Relaxed structures from a DFT study of these cases:
- an O vacancy with 2 La in place of 2 Hf beside it near the interface of amorphous HfO2 on amorphous SiO2
- an O vacancy near the interface of amorphous HfO2 on amorphous SiO2

They can include metastable forms and reference structures, such as a clean host or a free molecule. Learned potentials proposed many of the starting structures, and made any amorphous part.

A periodic cell (Hf38La2O149Si35, charge -4), relaxed in r2SCAN:
224
Lattice="11 0 0 0 11 0 0 0 24.3671" pbc="T T T"
O 7.034 3.578 0.079
Si 8.069 2.321 0.22
Hf 3.379 10.78 0.152
O 1.428 3.173 0.502
Hf 8.121 7.227 0.457
O 7.066 1.191 0.85
Hf 4.384 7.598 0.833
O 0.975 8.701 0.758
O 9.415 2.658 1.086
Hf 10.681 4.464 1.094
O 8.862 5.355 1.063
O 1.681 0.364 1.176
O 6.258 8.092 1.208
O 9.101 8.835 1.374
Hf 7.304 10.1 1.45
Hf 10.84 10.503 1.56
O 4.051 0.94 1.766
O 3.618 9.324 1.758
O 8.976 0.18 2.091
Hf 2.323 2.113 2.114
O 0.651 5.819 2.219
O 3.468 6.697 2.37
O 4.157 3.395 2.465
Hf 5.711 1.988 2.653
O 7.413 3.045 2.886
O 5.9 10.841 2.907
O 0.098 1.217 2.983
Hf 8.028 5.219 3.034
Hf 1.56 7.59 3.103
O 0.172 9.142 3.06
Hf 9.184 1.907 3.231
O 9.8 4.13 3.232
O 7.531 9.136 3.314
O 1.417 3.374 3.372
Hf 9.262 8.229 3.35
Hf 3.818 10.432 3.428
Hf 4.075 5.14 3.622
O 6.06 5.468 3.595
O 2.531 0.912 3.82
O 2.852 8.69 4.25
Hf 0.365 4.935 4.329
O 10.906 7.058 4.356
O 8.169 0.602 4.486
O 2.176 5.942 4.493
O 8.35 6.624 4.497
O 5.342 1.722 4.553
Hf 6.728 10.041 4.924
Hf 1.121 1.844 5.006
O 9.994 2.282 5.24
O 3.833 3.882 5.191
O 4.732 10.138 5.164
O 9.22 9.107 5.449
O 4.479 6.251 5.475
O 6.176 8.132 5.474
O 7.57 4.374 5.694
Hf 6.572 6.137 5.713
O 1.243 3.799 5.815
O 0.312 0.125 5.944
O 10.17 5.242 6.026
Hf 4.104 8.308 6.023
Hf 9.219 0.289 6.195
Hf 9.79 7.257 6.153
Hf 4.446 2.239 6.256
O 2.542 1.604 6.389
Hf 2.718 5.112 6.498
Hf 9.097 3.576 6.712
O 7.319 10.584 6.814
O 2.736 9.495 7.014
O 8.057 6.804 7.103
O 8.302 1.804 7.172
O 0.41 7.913 7.17
O 3.151 6.916 7.411
O 4.81 0.558 7.47
Hf 0.851 9.923 7.494
O 5.885 2.873 7.565
O 3.523 3.785 7.776
O 5.022 8.732 7.848
O 5.787 5.8 8.01
O 10.707 3.153 8.093
O 1.228 5.357 8.113
O 9.966 10.705 8.117
Hf 6.657 1.056 8.235
La 1.8 2.23 8.626
O 8.572 4.23 8.672
Hf 1.661 7.235 8.808
Hf 3.83 10.314 8.798
O 1.928 10.994 8.785
Hf 7.688 6.079 8.936
Hf 4.966 3.966 9.23
Hf 4.809 7.329 9.223
Hf 10.707 4.654 9.385
O 9.676 6.491 9.36
O 0.409 8.836 9.518
O 3.118 8.424 9.565
O 8.298 1.341 9.706
O 5.969 10.531 9.655
O 6.849 7.687 9.756
O 3.591 5.803 9.873
O 6.077 2.349 9.957
Hf 9.769 0.112 10.055
O 6.668 4.846 10.311
O 0.319 1.21 10.417
O 1.236 3.717 10.493
Hf 7.827 3.212 10.594
O 0.971 6.333 10.595
O 8.929 9.343 10.745
Hf 10.374 7.761 10.863
Hf 6.874 9.343 10.944
O 3.989 3.693 11.09
O 9.744 3.732 11.058
O 3.61 10.424 11.175
O 5.003 8.225 11.298
Hf 2.533 5.013 11.453
La 4.588 1.509 11.6
Hf 0.146 2.483 11.949
O 8.977 6.683 11.998
O 9.457 1.054 12.149
Si 3.992 9.206 12.121
O 7.052 10.983 12.136
O 2.242 1.856 12.352
O 7.328 2.56 12.451
O 0.228 8.158 12.603
Si 7.976 1.113 12.812
O 0.906 4.266 13.023
O 7.171 8.254 12.969
O 3.354 5.903 13.09
O 2.841 8.605 13.104
O 5.053 9.775 13.318
Si 8.34 7.148 13.363
Si 1.817 1.433 13.847
O 0.28 1.845 13.913
Si 10.958 7.722 14.114
Si 6.044 8.746 14.078
O 2.02 10.863 14.097
O 7.657 5.964 14.244
O 9.529 4.152 14.325
O 7.905 0.871 14.432
Si 0.13 4.599 14.4
Si 4.23 6.102 14.395
O 5.263 7.381 14.413
O 9.359 7.94 14.37
Si 2.268 9.335 14.438
O 0.264 6.203 14.546
O 5.02 4.693 14.672
O 2.821 2.196 14.877
O 0.924 8.655 15.022
Si 8.339 4.839 15.189
O 6.957 9.473 15.213
O 3.355 9.303 15.651
Si 7.737 10.861 15.658
O 7.168 3.895 15.833
O 0.615 3.987 15.831
O 3.422 6.359 15.807
Si 5.554 4.006 16.037
O 4.891 2.552 16.348
Si 3.342 2.073 16.389
O 9.106 5.532 16.437
O 9.191 10.791 16.406
O 6.766 0.405 16.835
O 3.059 0.587 16.934
O 0.244 1.491 16.85
Si 0.811 3.017 17.093
Si 3.339 10.019 17.093
Si 4.203 6.328 17.228
O 5.042 4.926 17.292
O 2.416 2.995 17.352
O 5.351 7.463 17.378
Si 10.001 0.67 17.512
O 4.763 9.957 17.777
Si 8.925 5.783 18.011
O 2.359 9.21 18.089
Si 6.202 10.544 18.073
O 9.097 1.828 18.247
O 7.658 6.699 18.241
O 3.139 6.634 18.406
O 7.059 9.201 18.412
O 0.08 3.525 18.456
Si 6.465 7.691 18.534
O 10.219 6.538 18.588
O 10.482 10.667 18.69
O 8.632 4.38 18.757
Si 9.616 3.145 19.065
Si 2.594 7.991 19.145
O 6.101 0.498 19.343
O 1.199 7.66 19.812
O 5.896 7.311 19.992
Si 10.662 7.253 19.97
O 9.827 8.623 20.221
Si 9.916 10.236 20.16
O 3.623 8.466 20.306
O 8.449 10.854 20.365
Si 7.037 0.567 20.65
O 9.636 2.921 20.67
O 7.185 2.14 20.916
Si 4.74 7.582 21.108
O 10.473 6.203 21.172
O 10.874 10.857 21.284
O 3.999 6.222 21.57
Si 8.372 2.908 21.706
O 6.305 10.805 21.839
O 7.857 4.384 22.094
O 5.465 8.39 22.305
O 0.962 1.829 22.608
O 2.665 4.04 22.633
O 5.268 4.243 22.658
O 1.018 7.517 22.717
Si 0.4 0.297 22.755
Si 3.904 5.116 22.796
Si 10.708 6.502 22.774
Si 6.219 9.677 22.989
O 1.685 10.236 23.013
O 8.642 2.059 23.057
Si 6.72 4.645 23.26
Si 2.094 2.715 23.411
O 9.469 7.283 23.363
O 0.003 5.167 23.622
O 3.277 1.664 23.722
Si 1.616 8.657 23.663
O 6.724 6.142 23.778
O 3.235 8.608 23.778
O 7.581 9.347 23.757
O 10.424 10.996 23.965
O 3.861 5.931 24.166
O 5.315 10.309 24.174

A periodic cell (Hf38La2O149Si35, charge -4), relaxed in r2SCAN:
224
Lattice="11 0 0 0 11 0 0 0 24.3671" pbc="T T T"
O 7.007 3.614 0.046
Si 8.015 2.342 0.198
Hf 3.359 10.808 0.158
Hf 8.098 7.245 0.426
O 1.38 3.173 0.508
O 0.912 8.731 0.722
O 7.018 1.23 0.875
Hf 4.336 7.623 0.856
O 9.372 2.694 1.043
Hf 10.648 4.501 1.102
O 8.833 5.39 1.073
O 1.651 0.36 1.157
O 6.223 8.076 1.181
O 9.075 8.853 1.36
Hf 7.276 10.127 1.441
Hf 10.806 10.509 1.524
O 4.003 0.979 1.782
O 3.587 9.354 1.778
O 8.955 0.206 2.068
Hf 2.238 2.103 2.129
O 0.643 5.846 2.239
O 3.431 6.722 2.403
O 4.14 3.429 2.504
Hf 5.68 2.026 2.675
O 0.099 1.296 2.907
O 7.389 3.087 2.881
O 5.859 10.87 2.922
Hf 8 5.252 3.06
Hf 1.527 7.612 3.136
O 0.149 9.169 3.051
Hf 9.171 1.95 3.198
O 9.788 4.168 3.224
Hf 9.231 8.261 3.343
O 7.491 9.16 3.279
O 1.422 3.414 3.408
Hf 3.789 10.461 3.451
Hf 4.057 5.164 3.641
O 6.027 5.515 3.606
O 2.487 0.916 3.836
O 2.837 8.722 4.27
Hf 0.35 4.965 4.357
O 10.872 7.092 4.363
O 8.154 0.648 4.452
O 8.316 6.677 4.519
O 5.346 1.762 4.59
O 2.157 5.985 4.551
Hf 6.704 10.086 4.893
Hf 1.13 1.898 5.033
O 9.986 2.337 5.205
O 3.853 3.933 5.243
O 4.705 10.199 5.208
O 6.146 8.17 5.444
O 9.145 9.158 5.421
O 4.466 6.285 5.526
O 7.561 4.415 5.649
Hf 6.566 6.183 5.747
O 1.249 3.845 5.848
O 0.318 0.222 5.975
O 10.142 5.291 6.035
Hf 4.082 8.332 6.014
Hf 9.224 0.327 6.156
Hf 9.742 7.313 6.162
Hf 4.493 2.325 6.3
O 2.584 1.682 6.383
Hf 2.727 5.163 6.541
Hf 9.073 3.616 6.7
O 7.224 10.684 6.772
O 2.742 9.512 7.049
O 0.362 8.009 7.12
O 8.361 1.824 7.196
O 8.02 6.851 7.151
O 3.179 6.945 7.5
O 5.979 2.937 7.624
Hf 0.816 10.008 7.598
O 4.692 0.792 7.747
O 3.566 3.809 7.839
O 5.022 8.736 7.827
O 9.856 10.637 8.018
O 10.744 3.199 8.057
O 1.216 5.447 8.06
O 5.814 5.805 8.079
Hf 6.732 1.036 8.281
La 1.776 2.323 8.604
O 8.616 4.288 8.65
Hf 3.87 10.232 8.728
O 2.062 0.108 8.799
Hf 1.587 7.384 8.763
Hf 7.744 6.14 9.026
Hf 5.076 4.051 9.251
Hf 10.711 4.752 9.333
O 9.741 6.611 9.286
Hf 4.785 7.339 9.265
O 0.402 9.059 9.498
O 6.029 10.466 9.532
O 3.094 8.452 9.634
O 8.284 1.24 9.758
O 6.749 7.637 9.85
O 5.915 2.284 10.033
O 3.799 5.746 10.001
Hf 9.977 10.841 10.013
O 0.297 1.283 10.34
O 6.739 4.75 10.311
O 1.196 3.763 10.442
O 1.046 6.344 10.503
Hf 7.9 3.073 10.553
O 8.78 9.228 10.668
O 3.793 3.5 10.931
Hf 10.396 7.893 10.912
O 9.723 3.771 11.028
Hf 6.838 9.394 10.95
O 3.87 10.715 11.167
O 4.931 8.343 11.346
Hf 2.457 5.083 11.434
Hf 0.138 2.526 11.861
O 8.919 6.674 11.866
La 4.735 1.737 11.976
Si 4.014 9.427 12.13
O 7.058 0.01 12.192
O 9.503 1.159 12.233
O 7.263 2.543 12.45
O 2.147 1.71 12.455
O 0.358 7.817 12.622
Si 8.01 1.131 12.845
O 0.969 4.306 12.925
O 7.162 8.24 12.963
O 2.701 9.018 12.983
O 3.363 5.963 13.072
Si 8.323 7.084 13.265
O 5.064 9.842 13.395
Si 1.64 1.433 13.953
O 0.283 2.312 14.058
O 7.633 5.882 14.123
Si 10.992 7.428 14.124
Si 6.073 8.769 14.081
O 1.279 10.885 14.231
O 9.494 4.042 14.347
O 9.394 7.782 14.284
Si 0.156 4.277 14.393
Si 4.227 6.139 14.396
O 5.25 7.428 14.442
Si 1.995 9.451 14.382
O 7.915 0.914 14.468
O 4.981 4.688 14.642
O 0.233 5.933 14.608
O 2.86 1.885 14.933
O 0.934 8.418 15.01
Si 8.334 4.83 15.141
O 7.035 9.482 15.194
O 3.162 9.604 15.501
Si 7.835 10.848 15.661
O 7.154 3.894 15.796
O 3.449 6.377 15.829
O 0.595 3.933 15.957
Si 5.551 3.977 15.992
O 4.945 2.485 16.233
O 9.332 10.762 16.321
Si 3.414 1.995 16.448
O 9.007 5.611 16.393
O 6.95 0.354 16.919
O 0.396 1.403 16.901
Si 3.385 10.022 17.028
O 3.203 0.607 17.222
Si 0.9 2.955 17.173
O 2.519 3.011 17.329
O 4.987 4.812 17.275
Si 4.208 6.247 17.256
O 4.916 9.801 17.379
Si 10.104 0.596 17.49
O 5.417 7.3 17.457
Si 8.969 5.734 17.988
O 2.483 9.138 18.022
Si 6.24 10.407 18.011
O 9.2 1.755 18.212
O 3.147 6.559 18.436
O 7.709 6.575 18.447
O 7.077 9.079 18.432
O 0.215 3.385 18.584
O 10.275 6.491 18.55
Si 6.503 7.571 18.624
O 8.757 4.283 18.655
O 10.508 10.566 18.672
Si 9.695 3.053 19.069
Si 2.626 7.952 19.123
O 5.973 0.294 19.318
O 1.205 7.693 19.769
Si 10.682 7.225 19.938
O 5.903 7.26 20.084
Si 9.885 10.185 20.134
O 9.815 8.572 20.215
O 3.645 8.458 20.281
O 8.398 10.784 20.271
Si 6.974 0.476 20.577
O 9.594 2.84 20.669
O 7.136 2.059 20.797
Si 4.716 7.574 21.146
O 10.506 6.185 21.154
O 10.8 10.858 21.268
Si 8.286 2.832 21.646
O 3.926 6.244 21.605
O 6.293 10.784 21.835
O 7.777 4.317 22.003
O 5.409 8.399 22.348
O 0.923 1.843 22.591
O 5.218 4.259 22.648
Si 0.361 0.309 22.725
O 2.617 4.062 22.66
O 1.013 7.536 22.695
Si 3.86 5.13 22.822
Si 10.703 6.521 22.757
O 8.521 2.012 23.023
Si 6.188 9.681 23.004
O 1.652 10.257 22.978
Si 6.693 4.651 23.201
O 9.458 7.303 23.334
Si 2.048 2.723 23.414
O 10.989 5.201 23.635
Si 1.583 8.689 23.643
O 3.238 1.674 23.707
O 6.76 6.158 23.675
O 3.2 8.645 23.797
O 7.557 9.354 23.761
O 10.389 0.017 23.941
O 3.853 5.944 24.196
O 5.307 10.338 24.195

A periodic cell (Hf38La2O149Si35, charge -3, net moment 1 μB), relaxed in r2SCAN:
224
Lattice="11 0 0 0 11 0 0 0 24.3671" pbc="T T T"
O 7.051 3.611 0.062
Si 8.037 2.314 0.205
Hf 3.376 10.785 0.173
Hf 8.095 7.295 0.29
O 1.351 3.212 0.534
O 0.925 8.72 0.75
O 7.068 1.188 0.894
Hf 4.368 7.604 0.862
O 9.356 2.706 1.085
O 1.678 0.367 1.169
Hf 10.598 4.523 1.159
O 6.282 8.013 1.23
O 8.786 5.665 1.406
O 9.047 8.681 1.459
Hf 7.299 10.043 1.523
Hf 10.879 10.504 1.524
O 4.03 0.927 1.796
O 3.598 9.331 1.777
O 9.008 0.101 2.113
Hf 2.299 2.13 2.12
O 0.662 5.807 2.206
O 3.43 6.694 2.365
O 4.161 3.383 2.473
Hf 5.677 1.955 2.656
O 0.121 1.295 2.921
O 7.393 3.011 2.922
O 5.87 10.814 2.926
Hf 1.556 7.575 3.119
O 0.257 9.277 3.122
Hf 9.215 1.875 3.222
O 9.836 4.047 3.256
Hf 7.957 4.98 3.271
O 1.504 3.414 3.414
O 7.522 9.138 3.365
O 6.009 5.527 3.505
Hf 3.769 10.428 3.472
Hf 4.048 5.137 3.624
Hf 9.403 8.484 3.584
O 2.507 0.924 3.84
Hf 0.405 4.984 4.311
O 10.949 7.082 4.327
O 2.868 8.695 4.287
O 8.346 6.71 4.397
O 8.154 0.626 4.48
O 2.232 5.964 4.54
O 5.344 1.705 4.565
Hf 6.691 10.118 4.929
Hf 1.12 1.898 5.031
O 3.85 3.898 5.213
O 4.69 10.194 5.225
O 9.975 2.26 5.253
O 7.662 4.402 5.401
O 4.526 6.279 5.484
O 6.169 8.198 5.49
O 9.186 9.255 5.543
Hf 6.6 6.24 5.629
O 1.249 3.816 5.837
O 0.299 0.157 5.955
O 10.157 5.22 6
Hf 4.088 8.327 6.042
Hf 9.792 7.248 6.091
Hf 9.208 0.34 6.211
Hf 4.428 2.258 6.254
O 2.518 1.636 6.425
Hf 2.703 5.128 6.497
Hf 9.078 3.603 6.675
O 7.232 10.669 6.826
O 8.03 6.734 7.073
O 0.405 7.965 7.131
O 2.712 9.493 7.074
O 8.282 1.852 7.188
O 3.16 6.925 7.432
O 5.915 2.947 7.498
Hf 0.816 9.961 7.501
O 4.7 0.707 7.654
O 3.527 3.771 7.803
O 4.999 8.787 7.876
O 10.72 3.136 8.066
O 1.222 5.377 8.127
O 5.768 5.822 8.076
O 9.941 10.764 8.139
Hf 6.646 1.087 8.238
O 8.564 4.252 8.621
La 1.833 2.265 8.71
O 1.905 0.021 8.812
Hf 1.625 7.28 8.761
Hf 3.789 10.288 8.845
Hf 7.709 6.112 8.942
Hf 5.029 4.082 9.152
Hf 4.813 7.367 9.247
Hf 10.672 4.659 9.341
O 9.675 6.511 9.38
O 0.38 8.867 9.51
O 3.089 8.409 9.611
O 8.237 1.352 9.719
O 6.862 7.726 9.742
O 5.965 10.555 9.685
O 5.978 2.391 9.906
O 3.685 5.807 9.918
Hf 9.744 0.141 10.066
O 6.694 4.854 10.322
O 0.289 1.232 10.463
O 1.14 3.747 10.496
Hf 7.798 3.193 10.616
O 1.006 6.368 10.585
O 3.8 3.54 10.787
O 8.938 9.379 10.778
Hf 10.385 7.779 10.878
O 9.676 3.77 11.049
Hf 6.88 9.359 10.957
O 3.609 10.438 11.191
O 5.015 8.246 11.296
Hf 2.507 5.017 11.386
La 4.599 1.519 11.635
Hf 0.092 2.529 11.974
O 8.972 6.714 11.996
Si 3.985 9.201 12.125
O 9.371 1.164 12.159
O 7.018 10.987 12.173
O 2.247 1.894 12.327
O 7.176 2.554 12.445
O 0.227 8.163 12.619
Si 7.904 1.143 12.847
O 0.89 4.277 13.022
O 3.401 5.819 13.027
O 7.167 8.269 12.977
O 2.84 8.559 13.087
O 5.028 9.775 13.329
Si 8.335 7.16 13.369
Si 1.823 1.416 13.808
O 0.283 1.813 13.895
O 2.045 10.84 14.009
Si 10.949 7.731 14.131
Si 6.028 8.746 14.084
O 7.66 5.964 14.24
O 9.531 4.15 14.305
Si 0.128 4.611 14.408
Si 4.245 6.065 14.354
O 5.256 7.364 14.377
O 9.351 7.947 14.383
Si 2.267 9.321 14.41
O 7.841 0.911 14.463
O 5.044 4.662 14.639
O 0.265 6.212 14.564
O 2.842 2.154 14.842
O 0.92 8.672 15.023
Si 8.342 4.832 15.181
O 6.93 9.489 15.217
O 3.355 9.291 15.618
Si 7.719 10.869 15.677
O 7.179 3.878 15.818
O 0.616 3.969 15.822
O 3.428 6.322 15.761
Si 5.563 3.975 16.012
O 4.908 2.514 16.304
Si 3.356 2.043 16.359
O 9.119 5.507 16.429
O 9.196 10.791 16.375
O 0.259 1.467 16.836
O 6.784 0.39 16.892
O 3.07 0.563 16.916
Si 0.827 2.993 17.079
Si 3.341 9.993 17.067
Si 4.198 6.291 17.191
O 2.435 2.976 17.314
O 5.029 4.885 17.261
O 5.356 7.414 17.36
Si 10.011 0.65 17.495
O 4.77 9.908 17.735
Si 8.939 5.755 18.004
O 2.357 9.185 18.058
Si 6.196 10.488 18.09
O 9.118 1.807 18.241
O 7.656 6.645 18.238
O 3.131 6.607 18.364
O 7.058 9.146 18.407
O 0.112 3.494 18.453
Si 6.464 7.636 18.525
O 10.228 6.531 18.564
O 10.478 10.636 18.67
O 8.669 4.355 18.762
Si 9.648 3.115 19.064
Si 2.603 7.967 19.11
O 6.05 0.392 19.395
O 1.22 7.636 19.802
Si 10.684 7.232 19.945
O 5.896 7.262 19.989
Si 9.921 10.214 20.146
O 9.858 8.601 20.225
O 3.638 8.447 20.266
O 8.438 10.795 20.354
Si 7.039 0.527 20.653
O 9.666 2.879 20.669
O 7.21 2.108 20.849
O 10.505 6.167 21.142
Si 4.741 7.572 21.093
O 10.869 10.868 21.266
O 3.989 6.231 21.591
Si 8.379 2.863 21.673
O 6.348 10.855 21.922
O 7.847 4.337 22.039
O 5.46 8.421 22.273
O 0.957 1.837 22.627
O 5.245 4.219 22.64
Si 0.395 0.302 22.738
O 2.63 4.075 22.687
Si 10.67 6.514 22.735
O 1 7.495 22.744
Si 3.9 5.12 22.81
O 8.599 2.025 23.045
Si 6.21 9.678 23.005
O 1.677 10.235 23.006
Si 6.714 4.62 23.194
O 9.41 7.355 23.207
Si 2.051 2.745 23.458
O 6.775 6.136 23.645
O 10.822 5.21 23.668
Si 1.597 8.66 23.665
O 3.242 1.71 23.808
O 3.212 8.6 23.802
O 7.568 9.306 23.778
O 10.411 10.993 23.945
O 3.92 5.934 24.184
O 5.314 10.262 24.219

A periodic cell (Hf38La2O149Si35, charge -2), relaxed in r2SCAN:
224
Lattice="11 0 0 0 11 0 0 0 24.3671" pbc="T T T"
O 7.038 3.609 0.071
Si 8.024 2.312 0.202
Hf 8.034 7.291 0.241
Hf 3.352 10.786 0.172
O 1.267 3.253 0.538
O 0.904 8.738 0.725
Hf 4.339 7.601 0.838
O 7.046 1.199 0.907
O 9.338 2.718 1.088
O 1.672 0.371 1.193
Hf 10.566 4.546 1.161
O 6.249 8.015 1.221
O 8.718 5.723 1.482
O 9.012 8.631 1.478
Hf 7.274 10.059 1.522
Hf 10.879 10.505 1.526
O 4.048 0.908 1.792
O 3.556 9.328 1.772
O 8.985 0.091 2.062
Hf 2.341 2.156 2.059
O 0.631 5.811 2.248
O 3.416 6.708 2.368
O 4.15 3.384 2.452
Hf 5.671 1.949 2.664
O 5.874 10.812 2.928
O 0.083 1.192 2.974
O 7.39 2.983 2.971
Hf 1.58 7.602 3.138
O 0.2 9.177 3.071
Hf 9.212 1.836 3.225
O 9.818 4.045 3.237
Hf 7.915 4.947 3.314
O 1.449 3.37 3.372
O 7.519 9.142 3.378
Hf 9.33 8.351 3.498
Hf 3.777 10.435 3.453
Hf 4.029 5.135 3.621
O 5.996 5.506 3.568
O 2.52 0.938 3.787
Hf 0.384 4.914 4.318
O 8.396 6.692 4.315
O 2.83 8.701 4.284
O 10.929 7.084 4.367
O 8.199 0.561 4.48
O 2.168 5.948 4.496
O 5.349 1.698 4.574
Hf 1.143 1.84 5.013
Hf 6.688 10.093 4.958
O 9.998 2.266 5.241
O 3.854 3.9 5.193
O 4.696 10.153 5.193
O 7.664 4.456 5.441
O 9.32 9.119 5.44
O 4.448 6.292 5.457
O 6.179 8.157 5.498
O 1.253 3.798 5.809
Hf 6.52 6.212 5.77
O 0.332 0.144 5.993
O 10.185 5.252 5.993
Hf 4.076 8.327 6.06
Hf 9.241 0.32 6.222
Hf 9.884 7.237 6.201
Hf 4.458 2.267 6.284
O 2.565 1.61 6.381
Hf 2.716 5.128 6.515
Hf 9.111 3.59 6.719
O 7.331 10.604 6.818
O 8.109 6.808 7.034
O 8.28 1.842 7.135
O 2.732 9.501 7.055
O 0.463 7.93 7.181
O 3.178 6.917 7.445
O 4.8 0.599 7.519
O 5.894 2.909 7.595
Hf 0.857 9.949 7.574
O 3.525 3.796 7.764
O 5.848 5.917 7.857
O 5.017 8.751 7.866
O 10.691 3.195 8.039
O 1.225 5.373 8.085
O 9.951 10.727 8.139
Hf 6.663 1.091 8.262
La 1.781 2.244 8.619
O 8.554 4.265 8.62
O 1.982 0.02 8.824
Hf 1.678 7.233 8.842
Hf 3.87 10.297 8.818
Hf 7.687 6.115 8.898
Hf 4.81 7.306 9.224
Hf 4.852 3.911 9.319
O 9.694 6.524 9.286
Hf 10.704 4.682 9.381
O 0.434 8.844 9.514
O 3.134 8.42 9.59
O 6.009 10.538 9.625
O 8.296 1.432 9.68
O 6.852 7.708 9.729
O 3.576 5.779 9.873
O 6.047 2.335 10.013
Hf 9.723 0.175 10.083
O 6.618 4.883 10.226
O 0.295 1.247 10.389
O 1.243 3.741 10.485
Hf 7.778 3.269 10.603
O 0.943 6.326 10.58
O 8.933 9.371 10.738
Hf 10.349 7.777 10.848
Hf 6.875 9.353 10.947
O 9.723 3.758 11.02
O 3.693 10.48 11.124
O 4.015 3.776 11.271
O 5.007 8.236 11.272
Hf 2.503 5.045 11.529
La 4.579 1.585 11.723
Hf 0.136 2.52 11.938
O 8.918 6.695 11.909
O 7.058 0.017 12.111
O 9.444 1.097 12.135
Si 4.003 9.238 12.084
O 2.198 1.833 12.339
O 7.306 2.592 12.456
O 0.22 8.07 12.584
Si 7.966 1.145 12.816
O 7.156 8.261 12.945
O 0.906 4.284 13.021
O 2.807 8.671 13.019
O 3.301 5.965 13.149
Si 8.308 7.124 13.307
O 5.056 9.791 13.288
Si 1.765 1.426 13.842
O 0.249 1.912 13.909
Si 10.941 7.667 14.108
Si 6.041 8.761 14.068
O 1.884 10.851 14.077
O 7.63 5.92 14.155
O 9.53 4.149 14.341
O 9.338 7.884 14.322
O 7.897 0.892 14.428
Si 0.132 4.568 14.428
Si 4.226 6.123 14.433
O 5.258 7.402 14.411
Si 2.217 9.334 14.385
O 0.265 6.169 14.586
O 5.005 4.7 14.666
O 2.835 2.129 14.844
O 0.903 8.62 14.988
Si 8.315 4.847 15.162
O 6.964 9.493 15.185
O 3.326 9.303 15.571
Si 7.763 10.864 15.649
O 7.167 3.874 15.791
O 0.618 3.953 15.855
O 3.467 6.371 15.869
Si 5.557 3.97 16.007
O 4.925 2.494 16.261
Si 3.379 2.021 16.355
O 9.004 5.615 16.412
O 9.238 10.767 16.351
O 0.299 1.436 16.833
O 6.831 0.384 16.868
O 3.126 0.545 16.934
Si 3.374 9.967 17.035
Si 0.859 2.962 17.098
O 2.467 2.955 17.315
O 5.039 4.828 17.3
Si 4.274 6.27 17.271
O 5.496 7.326 17.402
Si 10.046 0.618 17.48
O 4.836 9.828 17.626
Si 8.971 5.75 18.01
Si 6.229 10.458 18.039
O 2.416 9.168 18.061
O 9.145 1.766 18.232
O 7.118 9.144 18.395
O 0.157 3.432 18.489
O 10.317 6.468 18.529
O 3.245 6.619 18.467
O 7.766 6.652 18.49
Si 6.541 7.637 18.596
O 8.713 4.311 18.69
O 10.502 10.606 18.663
Si 9.67 3.075 19.05
Si 2.644 7.979 19.147
O 6.037 0.348 19.353
O 1.248 7.627 19.805
Si 10.713 7.207 19.911
O 5.903 7.345 20.05
Si 9.922 10.184 20.126
O 9.873 8.569 20.191
O 3.625 8.492 20.342
O 8.436 10.763 20.34
Si 7.024 0.481 20.613
O 9.636 2.86 20.663
O 7.182 2.059 20.841
O 10.501 6.161 21.129
Si 4.73 7.594 21.137
O 10.848 10.845 21.269
O 3.985 6.234 21.605
Si 8.344 2.83 21.654
O 6.324 10.8 21.878
O 7.793 4.3 22.021
O 5.435 8.385 22.371
O 0.94 1.844 22.621
Si 0.375 0.307 22.727
O 2.578 4.096 22.69
O 5.196 4.19 22.663
Si 10.623 6.546 22.71
O 0.959 7.518 22.731
Si 3.868 5.119 22.81
O 8.574 2.013 23.044
Si 6.188 9.683 23.015
O 1.677 10.262 23.003
Si 6.676 4.585 23.184
O 9.352 7.385 23.165
Si 1.988 2.781 23.469
O 6.745 6.103 23.637
Si 1.574 8.678 23.641
O 10.744 5.268 23.696
O 3.188 8.61 23.794
O 7.547 9.328 23.805
O 3.175 1.786 23.94
O 10.412 0 23.953
O 3.885 5.927 24.193
O 5.295 10.303 24.216
